First-principles data

crystal	system	functional	remark	result
a (110) superlattice of perovskite SrTiO3 and LaAlO3	2 and 2 cation planes in turn, stress-free, space group P2/m, pseudocubic axes a ≤ b	PBEsol on r²SCAN+rVV10 geometries	not checked against measurements	average Born effective charge of Sr along the a axis 2.56 e; mean Born effective charge Z*_bb of Sr 2.57 e; site-averaged BEC of Sr along c 2.56 e; average Born effective charge of La along the a axis 4.47 e; mean Born effective charge Z*_bb of La 4.49 e; site-averaged BEC of La along c 4.31 e
(In, F) co-substituted perovskite SrTiO₃ (1 In on Ti sites and 1 F on O sites per 4 formula units)	most stable configuration found, fully relaxed, P1 symmetry, pseudocubic a ≤ b ≤ c	PBEsol on r²SCAN+rVV10 geometries	not checked against measurements	average Born effective charge of Sr along the a axis 2.46 e; mean Born effective charge Z*_bb of Sr 2.58 e; site-averaged BEC of Sr along c 2.57 e; average Born effective charge of Ti along the a axis 6.55 e; mean Born effective charge Z*_bb of Ti 5.63 e; site-averaged BEC of Ti along c 6.02 e
perovskite SrTiO3 with 4 Ca for Sr in 8 formula units	one quasi-random cell, (110) film at -2% biaxial strain, space group Pm, pseudocubic axes a ≤ b	PBEsol on r²SCAN+rVV10 geometries	not checked against measurements; for one orientation of the dopants	average Born effective charge of Sr along the a axis 2.52 e; mean Born effective charge Z*_bb of Sr 2.67 e; site-averaged BEC of Sr along c 2.46 e; average Born effective charge of Ca along the a axis 2.56 e; mean Born effective charge Z*_bb of Ca 2.46 e; site-averaged BEC of Ca along c 2.58 e
Sr₂TiO₄ in the Ruddlesden-Popper structure	I4/mmm, fully optimized at zero pressure, axes referred to the Ruddlesden-Popper aristotype, a ≤ b	PBEsol on r²SCAN+rVV10 geometries	not checked against measurements	average Born effective charge of Sr along the a axis 2.38 e; mean Born effective charge Z*_bb of Sr 2.38 e; site-averaged BEC of Sr along c 2.71 e; average Born effective charge of Ti along the a axis 7.02 e; mean Born effective charge Z*_bb of Ti 7.02 e; site-averaged BEC of Ti along c 5.15 e
SrTiO₃ (perovskite, 4 f.u. cell, 1 Hf in place of Ti)	coherently strained (001) film, biaxial ε_∥ = -2%, P4 symmetry, referred to pseudocubic axes with b ≥ a	PBEsol on r²SCAN+rVV10 geometries	not checked against measurements; for one orientation of the dopants	average Born effective charge of Sr along the a axis 2.48 e; mean Born effective charge Z*_bb of Sr 2.48 e; site-averaged BEC of Sr along c 2.65 e; average Born effective charge of Hf along the a axis 6.40 e; mean Born effective charge Z*_bb of Hf 6.40 e; site-averaged BEC of Hf along c 6.30 e
perovskite modification of SrTiO₃	(111) film clamped to the lattice of LaNiO3, space group C2/m, pseudocubic axes a ≤ b ≤ c	PBEsol on r²SCAN+rVV10 geometries	not checked against measurements	average Born effective charge of Sr along the a axis 2.52 e; mean Born effective charge Z*_bb of Sr 2.55 e; site-averaged BEC of Sr along c 2.55 e; average Born effective charge of Ti along the a axis 7.24 e; mean Born effective charge Z*_bb of Ti 7.29 e; site-averaged BEC of Ti along c 7.29 e
Ruddlesden-Popper Sr2TiO4 with 2 Hf for Ti in 4 formula units	lowest arrangement found, stress-free, space group P21/c, the ideal Ruddlesden-Popper cell's axes a ≤ b	PBEsol on r²SCAN+rVV10 geometries	not checked against measurements	average Born effective charge of Sr along the a axis 2.36 e; mean Born effective charge Z*_bb of Sr 2.36 e; site-averaged BEC of Sr along c 2.72 e; average Born effective charge of Hf along the a axis 6.29 e; mean Born effective charge Z*_bb of Hf 6.29 e; site-averaged BEC of Hf along c 4.88 e
perovskite (SrTiO₃)_4 cell with 1 O missing and Ca occupying 1 of the Ti positions	zero-stress geometry with Cm symmetry, lowest-energy atomic arrangement found, axes chosen so that a_pc ≤ b_pc ≤ c_pc	PBEsol on r²SCAN+rVV10 geometries	not checked against measurements; the perovskite cell is partly reconstructed	average Born effective charge of Sr along the a axis 2.53 e; mean Born effective charge Z*_bb of Sr 2.45 e; site-averaged BEC of Sr along c 2.45 e; average Born effective charge of Ti along the a axis 5.66 e; mean Born effective charge Z*_bb of Ti 5.56 e; site-averaged BEC of Ti along c 4.77 e